First-principles data

HSE06-D3(BJ)//r²SCAN+rVV10 with a ωB97M-V cluster correction gives the etch step (*O)Si(OH)3 + H2O(g) → *OH + Si(OH)4(g) (H2O breaking the last Si-O back bond; once the site has reacted with 2 H2O) on OH-terminated amorphous SiO2 (4.1 OH nm⁻²) (Si center with Si-O distances of 1.62, 1.63, 1.63 and 1.63 Å before reaction, 1.63 Å bond cleaved, 1.45 nm² simulation cell) (remark: r2SCAN+rVV10 missed its lab check on barriers; a higher saddle may lie on the way; one patch of a glass that a learned potential made; one site of one small amorphous model; the surface is metastable, as it has a lower form) an activation barrier relative to the adsorbed reactants of 1.70 eV, a ΔE‡ measured from the separated reactants of 1.07 eV and a backward barrier from the surface-bound products of 1.03 eV.
RPBE//r²SCAN+rVV10 predicts that the etch step (*Si)(*SiH)SiCl2 + HCl(g) → (*SiH)SiCl3 + *SiH (HCl breaking the Si-Si back bond; once the site has reacted with 1 HCl) on Si(110) with a monolayer of H (one on each outermost Si atom) (1.25 nm² supercell) (remark: r2SCAN+rVV10 missed its lab check on barriers) has an activation barrier relative to the adsorbed reactants of 1.39 eV, a ΔE‡ measured from the separated reactants of 1.42 eV and a reverse activation energy of 3.31 eV.